## Mg₃MoN₃ [Cmcm]
rSCAN results
density of states N(E) averaged over approximately E_F ± 0.4 eV: 0.089 states/eV per atom

## CaCuAuSn₂ [Cm]
PBEsol results
density of states N(E) averaged over approximately E_F ± 0.4 eV: 0.376 states/eV per atom
total energy with respect to the P2/c-ordered phase: -1.429 meV per atom

## Nb₄CuTe₈ [F4̄3m], in the V₄CuTe₈ lattice
HSE06 results
density of states N(E) averaged over approximately E_F ± 0.4 eV: 0.643 states/eV per atom

## Mg₂Ru₃O₈ [C2/m]
LDA results
density of states N(E) averaged over approximately E_F ± 0.4 eV: 0.765 states/eV per atom
spin polarisation of the electronic states near the Fermi level: -4.10 %
largest local magnetic moment (spin contribution): 0.220 μB

## Fe₂Ru₉Cu [P4/mmm], +1.5% biaxial strain parallel to (001), zero out-of-plane strain
PBEsol results
density of states N(E) averaged over approximately E_F ± 0.4 eV: 1.212 states/eV per atom
spin polarisation of the electronic states near the Fermi level: -3.31 %
largest local magnetic moment (spin contribution): 1.307 μB
strain-induced change in total energy: 10.79 meV per atom
average in-plane stress (tensile positive): 8.873 GPa

## HfZr₅C₆ [C2/m]
PBEsol results
density of states N(E) averaged over approximately E_F ± 0.4 eV: 0.158 states/eV per atom

## TaW2Mo5 [I4/mmm]
HSE06 results
density of states N(E) averaged over approximately E_F ± 0.4 eV: 0.375 states/eV per atom

## TaPt₄S₆Se₄ [P3m1]
BEEF-vdW results
density of states N(E) averaged over approximately E_F ± 0.4 eV: 0.223 states/eV per atom

## PbSnCuSe3 [P21/m], on the lattice of BaSnCuSe3
HSE06 results
density of states N(E) averaged over approximately E_F ± 0.4 eV: 0.331 states/eV per atom

## Mg₁₂Zn₂In₃Ga [P6̄], (101̄0) plane strained biaxially by +1%
rMS-RPBEl results
density of states N(E) averaged over approximately E_F ± 0.4 eV: 0.387 states/eV per atom

## W₂MnPtNi₂ [P4mm], (100) plane strained biaxially by +1.6%
SOGGA results
density of states N(E) averaged over approximately E_F ± 0.4 eV: 0.916 states/eV per atom
largest local magnetic moment (spin contribution): 2.781 μB

## HfZr₂Ni₄As₄ [Pm]
PBEsol results
density of states N(E) averaged over approximately E_F ± 0.4 eV: 0.398 states/eV per atom

## L12 PtNi₃ [Pm3̄m], spin-unpolarized
vdW-DF-cx results
density of states N(E) averaged over approximately E_F ± 0.4 eV: 2.042 states/eV per atom

## Au₃Ni₄ [C2/m], spin-unpolarized
TM results
density of states N(E) averaged over approximately E_F ± 0.4 eV: 1.888 states/eV per atom

## Sn₄S₅Se₂Te [P3m1], -2.25% uniaxial strain parallel to [112̄0]
HSE06+D3(BJ) results
density of states N(E) averaged over approximately E_F ± 0.4 eV: 0.100 states/eV per atom

## Zr₄FeN₂ [Cmcm], spin-unpolarized
PBEsol results
density of states N(E) averaged over approximately E_F ± 0.4 eV: 0.553 states/eV per atom
total energy with respect to the ferromagnetically initialised solution: 0.43 meV per Fe atom

## LiMgCu₁₂Al₂ [Imm2], +1.6% biaxial strain parallel to (010), zero out-of-plane strain
r2SCAN results
density of states N(E) averaged over approximately E_F ± 0.4 eV: 0.259 states/eV per atom
strain-induced change in total energy: 5.595 meV per atom
average in-plane stress (tensile positive): 4.590 GPa

## Sc₃Hf₂TaRu₆ [Cmmm]
optB88-vdW results
density of states N(E) averaged over approximately E_F ± 0.4 eV: 0.357 states/eV per atom

## Ag₂CrO₂ [P3̄m1], 120-degree spiral spin configuration
PBEsol results
density of states N(E) averaged over approximately E_F ± 0.4 eV: 0.500 states/eV per atom
largest local magnetic moment (spin contribution): 2.404 μB

## TaNbCo₄ [P6̄m2]
HSE06 results
density of states N(E) averaged over approximately E_F ± 0.4 eV: 0.489 states/eV per atom
spin polarisation of the electronic states near the Fermi level: 0.01 %
largest local magnetic moment (spin contribution): 2.171 μB

## CoNi₂Cu₃Al₆ [Pm], (001) plane strained biaxially by +1.5%
HSE06 results
density of states N(E) averaged over approximately E_F ± 0.4 eV: 0.197 states/eV per atom
spin polarisation of the electronic states near the Fermi level: -6.68 %
largest local magnetic moment (spin contribution): 1.338 μB

## V₃Mn₂ReCo₃Pt₃ [P1̄], (100) plane strained biaxially by +1.5%
LDA results
remark: doubtful
density of states N(E) averaged over approximately E_F ± 0.4 eV: 0.895 states/eV per atom
spin polarisation of the electronic states near the Fermi level: -3.06 %
largest local magnetic moment (spin contribution): 2.033 μB

## SrCuTeO6 [P-31c]
r2SCAN results
density of states N(E) averaged over approximately E_F ± 0.4 eV: 0.490 states/eV per atom

## Sc₃UCo₆Ge₂ [P3m1], (0001) plane strained biaxially by +3%
PBEsol+SOC results
density of states N(E) averaged over approximately E_F ± 0.4 eV: 1.042 states/eV per atom
strain-induced change in total energy: 20.76 meV per atom
average in-plane stress (tensile positive): 7.664 GPa